Simulation summary

Compound; Case; Theory; Remark; Mean internuclear distance r of the bonds taking part in the stretch [Å]; Bond-parallel Cartesian force constant k_∥ between the two bonded atoms [eV/Å²]; Band composition (share of the assigned motion) [%]
amorphous SiO2 with 4.1 OH per nm²; "band of the N-C stretch of CH3 bonded to N (mixed with the N-C stretch of CH2 bonded to C and N; the higher in wavenumber of 2 such; one mode per cell) at the reacting site before the step O-H* + O-Hf(NEtMe)3* → (O)2Hf(NEtMe)2* + HNEtMe (earlier: Hf(NEtMe)4 binds at O-H and loses NEtMe as HNEtMe), 1.5 nm² cell"; r2SCAN+rVV10; one small patch, and a learned potential made the glass; 1.463; 18.7; 30